GGA-PBEsol run on BaScP (barium scandium phosphide) (space group No. 129), point defect V_{Sc}⁰, 24 atoms per supercell, pure elements as reference finished: formation energy = 1.20 eV
HSE run on In2Al3N5 (space group I-4m2), neutral O interstitial, 50-atom cell, from the pure elements (remark: doubtful: it includes the strain energy of another functional's geometry) finished: formation energy = 0.53 eV